Simulation summary

crystal & symmetry & case & functional & lattice parameter a [Å] & b-axis lattice constant [Å] & c [Å] & density [g/cm^3] & average nearest-neighbor distance ⟨d$_{NN}$⟩ [Å] & d$_{min}$(O–first shell) [Å] \\
\hline
orthorhombic ordered Sn$_{0.5}$Si$_{0.5}$O$_{2}$ & #51 & at p = 1.5 GPa & r2SCAN & 5.501 & 5.680 & 8.378 & 2.674 & 1.699 & 1.601 \\